r2SCAN with semicore states run on reduced-density amorphous InGaZnO4 (ρ = 4.75 g cm⁻³), O atom (bonded to 3 In and 1 Ga at 1.91 to 2.65 Å), defect-free, melt-quenched sample 2 (remark: such values missed their lab check; a learned potential made the glass) finished: ¹⁷O QCC (C_Q) = 4.30 MHz
TASK run on interstitial H near the interface of Al2O3 on As-terminated In0.5Ga0.5As(001), 0.3 Å into the amorphous Al2O3 from interface 2, the lower As-terminated (001) face of In0.5Ga0.5As against Al2O3, bonded to 1 O at charge +1, bonded to 2 Al at charge -1 (remark: one site in one model; one charge is only metastable; includes a wider rearrangement of the stack; the H stays a proton, with its electrons on the stack's own atoms; its depth differs with its charge; the same calculation in HSE06 missed its lab check) finished: trap energy ET − EV for the 0/-1 transition, with respect to the In0.5Ga0.5As valence band = -0.34 eV